Task: estimate the r²SCAN result for GaSr$_2$Zn$_2$ in C2/c, #15.
Answer: Fermi-level DOS projected onto Sr 4d orbitals (per eV per Sr atom) 0.60, Fermi-level DOS projected onto Zn 3d orbitals (per eV per Zn atom) 0.007, Fermi-level DOS projected onto Ga 4s orbitals (per eV per Ga atom) 0.030 and Fermi-level DOS projected onto Ga 4p orbitals (per eV per Ga atom) 0.47

Q: What does r²SCAN give for Ag$_4$As$_2$Sr in P4$_2$/mnm, #136?
A: The Fermi-level DOS projected onto Sr 4d orbitals (per eV per Sr atom) is 0.10, the Fermi-level DOS projected onto Ag 4d orbitals (per eV per Ag atom) is 0.042, the Fermi-level DOS projected onto As 4s orbitals (per eV per As atom) is 0.019 and the Fermi-level DOS projected onto As 4p orbitals (per eV per As atom) is 0.28.

Task: estimate the r²SCAN result for Au$_9$Pd$_2$Sr$_3$ in Immm, #71.
Answer: Fermi-level DOS projected onto Sr 4d orbitals (per eV per Sr atom) 0.31, Fermi-level DOS projected onto Pd 4d orbitals (per eV per Pd atom) 0.29 and Fermi-level DOS projected onto Au 5d orbitals (per eV per Au atom) 0.082

Q: What does r²SCAN give for N$_5$NbY$_4$ in I4, #79?
A: The Fermi-level DOS projected onto Y 4d orbitals (per eV per Y atom) is 0.24, the Fermi-level DOS projected onto Nb 4d orbitals (per eV per Nb atom) is 1.09 and the Fermi-level DOS projected onto N 2p orbitals (per eV per N atom) is 0.12.

Q: What does r²SCAN give for Co$_2$HfZn in P4/mmm, #123?
A: The Fermi-level DOS projected onto Hf 5d orbitals (per eV per Hf atom) is 0.086, the Fermi-level DOS projected onto Co 3d orbitals (per eV per Co atom) is 0.090 and the Fermi-level DOS projected onto Zn 3d orbitals (per eV per Zn atom) is 0.004.

Q: What does r²SCAN give for CrRh$_2$Sn in I4/mmm, #139?
A: The Fermi-level DOS projected onto Rh 4d orbitals (per eV per Rh atom) is 0.51, the Fermi-level DOS projected onto Cr 3d orbitals (per eV per Cr atom) is 0.90, the Fermi-level DOS projected onto Sn 5s orbitals (per eV per Sn atom) is 0.005 and the Fermi-level DOS projected onto Sn 5p orbitals (per eV per Sn atom) is 0.11.

Task: estimate the r²SCAN result for MgSnYb in P$\bar{6}$2m, #189.
Answer: Fermi-level DOS projected onto Yb 5d orbitals (per eV per Yb atom) 0.070, Fermi-level DOS projected onto Yb 4f orbitals (per eV per Yb atom) 0.32, Fermi-level DOS projected onto Sn 5s orbitals (per eV per Sn atom) 0.001 and Fermi-level DOS projected onto Sn 5p orbitals (per eV per Sn atom) 0.055

Task: estimate the r²SCAN result for CoIrNiV in Pmmm, #47.
Answer: Fermi-level DOS projected onto V 3d orbitals (per eV per V atom) 0.66, Fermi-level DOS projected onto Co 3d orbitals (per eV per Co atom) 0.53, Fermi-level DOS projected onto Ni 3d orbitals (per eV per Ni atom) 0.25 and Fermi-level DOS projected onto Ir 5d orbitals (per eV per Ir atom) 0.27